Relaxed structures from a DFT study of interstitial Ni inside the layer in free-standing monolayer InSe

They can include metastable forms and reference structures, such as a clean host or a free molecule. Learned potentials proposed many of the starting structures, and made any amorphous part.

A slab (In72NiSe72, charge -1, net moment 1 μB), relaxed in HSE06:
145
Lattice="24.2335 0 0 -12.1167 20.9868 0 0 0 21" pbc="T T F"
Se 10.097 19.818 7.43
Se 0.01 2.331 7.72
Se 4.051 2.336 7.675
Se 8.08 2.329 7.701
Se 12.114 2.329 7.701
Se 16.143 2.336 7.675
Se 20.184 2.331 7.72
Se -2.02 5.829 7.675
Se 2.019 5.827 7.693
Se 6.059 5.829 7.701
Se 10.097 5.827 7.702
Se 14.135 5.829 7.701
Se 18.175 5.827 7.693
Se -4.04 9.324 7.696
Se 0 9.324 7.696
Se 4.039 9.324 7.699
Se 8.076 9.323 7.701
Se 12.118 9.323 7.701
Se 16.155 9.324 7.699
Se -6.059 12.823 7.695
Se -2.02 12.823 7.695
Se 2.02 12.823 7.695
Se 6.058 12.822 7.693
Se 10.097 12.808 7.675
Se 14.136 12.822 7.693
Se -8.077 16.32 7.676
Se -4.04 16.321 7.696
Se 0 16.321 7.696
Se 4.037 16.32 7.676
Se 8.081 16.311 7.719
Se 12.112 16.311 7.719
Se -10.091 19.826 7.72
Se -6.058 19.818 7.693
Se -2.02 19.819 7.699
Se 2.019 19.818 7.693
Se 6.051 19.827 7.72
In -4.034 6.989 8.945
In -0.006 6.989 8.945
In -6.058 10.491 8.949
In -2.02 10.491 8.949
In 2.019 10.491 8.949
In -8.079 13.995 8.944
In -4.04 13.989 8.949
In 0 13.989 8.949
In 4.039 13.995 8.944
In -6.065 17.484 8.944
In -2.02 17.486 8.949
In 2.025 17.484 8.944
In 10.097 17.557 8.862
In 8.138 20.949 8.861
In 12.055 20.949 8.861
In 4.055 0.019 8.951
In 16.139 0.019 8.951
In -2.02 3.509 8.954
In 2.046 3.498 8.951
In 6.06 3.496 8.951
In 10.097 3.495 8.956
In 14.134 3.496 8.951
In 18.148 3.498 8.951
In 4.036 6.993 8.953
In 8.078 6.993 8.956
In 12.116 6.993 8.956
In 16.158 6.993 8.953
In 6.057 10.493 8.953
In 10.097 10.488 8.951
In 14.137 10.493 8.953
In 8.088 13.964 8.95
In 12.106 13.964 8.95
In -10.087 17.48 8.954
In 6.047 17.48 8.953
In -4.04 20.982 8.953
In 0.001 20.982 8.953
Ni 10.097 19.818 10.054
In 4.014 0.009 11.745
In 16.18 0.009 11.745
In 2.017 3.468 11.745
In 18.177 3.469 11.745
In 22.214 3.492 11.742
In -4.034 6.983 11.748
In -0.006 6.983 11.748
In -8.084 13.998 11.748
In 4.044 13.998 11.748
In 8.099 14.004 11.745
In 12.094 14.004 11.745
In -6.07 17.486 11.748
In 2.03 17.487 11.748
In 6.061 17.488 11.742
In 14.133 17.488 11.742
In 6.052 3.492 11.755
In 10.097 3.494 11.757
In 14.142 3.492 11.755
In 4.03 6.987 11.756
In 8.076 6.994 11.757
In 12.117 6.994 11.757
In 16.163 6.987 11.756
In -2.02 10.489 11.75
In 2.02 10.491 11.75
In 6.059 10.501 11.756
In 10.097 10.498 11.754
In 14.134 10.501 11.756
In 18.174 10.491 11.75
In -4.041 13.989 11.75
In 0.001 13.989 11.75
In -2.02 17.487 11.75
In 10.097 17.794 11.827
In 8.344 20.83 11.825
In 11.85 20.83 11.825
In -4.049 20.98 11.756
In 0.009 20.98 11.756
Se -0.014 2.265 12.932
Se 20.207 2.265 12.932
Se 8.126 16.364 12.932
Se 12.068 16.364 12.932
Se -10.16 19.839 12.932
Se 6.12 19.839 12.932
Se 4.037 2.328 13.016
Se 8.074 2.327 13.006
Se 12.119 2.327 13.006
Se 16.157 2.328 13.016
Se -2.02 5.819 13.01
Se 2.009 5.808 12.998
Se 6.055 5.825 13.006
Se 10.097 5.827 13.01
Se 14.139 5.825 13.006
Se 18.185 5.808 12.998
Se -4.04 9.319 12.999
Se 0 9.319 12.999
Se 4.039 9.325 13.004
Se 8.077 9.328 13.006
Se 12.116 9.328 13.006
Se 16.155 9.325 13.004
Se -6.064 12.825 12.999
Se -2.02 12.823 13.003
Se 2.025 12.825 12.999
Se 6.07 12.841 12.998
Se 10.097 12.825 13.015
Se 14.124 12.841 12.998
Se -8.086 16.325 13.009
Se -4.044 16.324 12.999
Se 0.004 16.324 12.999
Se 4.046 16.325 13.009
Se -6.08 19.819 12.998
Se -2.02 19.818 13.004
Se 2.041 19.819 12.998
Se 10.097 19.819 13.57
